Formula	Case	Theory	Result
Y2Te2Se	freestanding sheet	PBE+D3(BJ)	a-axis lattice constant 4.202 Å; average distance from each atom to its closest neighbor 2.962 Å; vertical height h between the lowest and highest atoms 6.936 Å
BiSbSTe2	freestanding sheet, bilayer, 180° twist, Te on top of S	PBE+D3(BJ)	a-axis lattice constant 4.167 Å; average distance from each atom to its closest neighbor 2.958 Å; vertical height h between the lowest and highest atoms 16.84 Å; spacing d between monolayer centers in the bilayer 9.884 Å